With HSE06, we obtain for Cu$_{2}$CdSiSe$_{2}$Te$_{2}$ (Fmm2, No. 42) a formation energy from the elements of -0.40 eV per atom.
In the lab, SrO (Fm-3m) shows a Debye temperature of 446 K (rock salt, calorimetric, from very high temperature heat capacity). With rev-vdW-DF2, we obtain for rock-salt SrO a θ$_{D}$^el of 440.9 K.